Simulation summary

RuO(chd) adsorbed on Ru(10-15), chd: 1,3-cyclohexadiene; rev-vdW-DF2 (remark: this method missed its lab check); formation energy referenced to solid Ru and gas-phase CH4, H2O and H2: 3.61 eV
adsorbed AlBr2 on Mo(110); r2SCAN+rVV10//rev-vdW-DF2 (remark: the same calculation in rev-vdW-DF2 missed its lab check; some starts fell apart, so it may be short-lived); formation energy (reference species: Al(s), HBr(g), H2(g)): -4.15 eV
interstitial O in non-crystalline InGaZnO4, at a site where it rests at charge 0 as a peroxide ion, with O bonded to Ga at 1.99 Å, Zn at 2.06 Å, In at 2.30 Å, and O bonded to Zn at 1.99 Å, Zn at 2.20 Å, Fermi level at the conduction band minimum, against ½O2; DD-PBE0 (remark: a learned potential made the glass; not checked against measurements, and a related check on crystals missed; one site in one model); E^f (q = 0): 1.09 eV; E^f (q = -2): -2.36 eV
AlF2 adsorbed on Rh(111); r2SCAN+rVV10//rev-vdW-DF2 (remark: the same calculation in rev-vdW-DF2 missed its lab check; the slab's lower magnetic state isn't used); formation energy (reference species: Al(s), HF(g), H2(g)): -4.33 eV
BHOC(CF3)(CHC(CF3)(O))(ads) on Ir(211); rev-vdW-DF2 (remark: this method missed its lab check); formation energy, gas references BH3, H2O, CH4, HF and H2: 5.47 eV